a 3-atom Mo cluster on α-cristobalite SiO2(101) with 4.9 Si-CH3 per nm², unreacted with the surface
functional: rev-vdW-DF2
remark: the same calculation in r2SCAN+rVV10 missed its lab check; rests on an intact structure that is metastable against reacting with the surface
energy of the heaped or upright form less the flat-lying form: -0.20 eV

amorphous InGaZnO4 of low density (5.24 g/cm³), O atom (bonded to 1 In and 2 Ga; 3.68 Å from the defect) at an O vacancy (charge +2; the missing O was bonded to 2 Ga and 1 Zn; nearest metals Zn at 2.8 Å, Ga at 3.0 Å, Ga at 3.1 Å, Ga at 3.1 Å and Zn at 3.1 Å)
functional: LAK on r2SCAN geometries
remark: such values missed their lab check; a learned potential made the glass; includes a lasting rearrangement of the glass
C_Q (e²qQ/h) of ¹⁷O: 4.43 MHz

amorphous HfO₂ surface with 6.7 OH nm⁻², etch step HF(g) → F (on 1 Hf) + H (on 1 O) (HF splitting its H-F bond, starting over Hf and O), 1.19 nm² supercell
functional: HSE06-D3(BJ)//r2SCAN+rVV10
remark: not checked against measurements; one patch of a glass that a learned potential made; other bonds change too
reaction energy ΔE for the same dissociation step (most stable product found relative to the isolated reactants, possibly bonded differently than in the equation): -1.04 eV